Simulation summary

| crystal | case | method | remark | result |
|---|---|---|---|---|
| the aqueous cleavage of the Si-O bond of SiH2(OH)-OSiH3 (a cluster model of hydrogen silsesquioxane) by water (helped by H3PO4) | 3 further explicit waters, etchant at 1 mol/L, associative path | ωB97M-V/SMD//B3LYP-D4 | this method missed its lab check | Gibbs free energy of association of the separated reactants into the reactant complex at 25 °C 30.4 kJ/mol; ΔG_TS1 relative to the sum of the isolated reactants (Si–O bond making, T = 25 °C) 50.4 kJ/mol; Gibbs free energy change for forming the intermediate adduct from the separated reactants at 25 °C 50.2 kJ/mol; Gibbs free energy of TS2 (Si–O bond cleavage with 4 H transfers) relative to the separated reactants at 25 °C 78.8 kJ/mol; ΔG(separated reactants → product complex) at 25 °C 46.1 kJ/mol |
| NaCl-type yttrium arsenide | r2SCAN-optimized geometry | LAK + Boltzmann transport with a constant mean free path | not checked against measurements | [ρ(B) − ρ(0)]/ρ(0) (orbital, B ⊥ J, mean of three axes, Bλ = 100 T nm) 3.3 %; [ρ(B) − ρ(0)]/ρ(0) (orbital, B ⊥ J, mean of three axes, Bλ = 1000 T nm) 160 %; longitudinal orbital MR ratio [ρ(B) − ρ(0)]/ρ(0) at Bℓ = 100 T nm, three-axis mean 0.27 %; longitudinal orbital MR ratio [ρ(B) − ρ(0)]/ρ(0) at Bℓ = 1000 T nm, three-axis mean 2.0 % |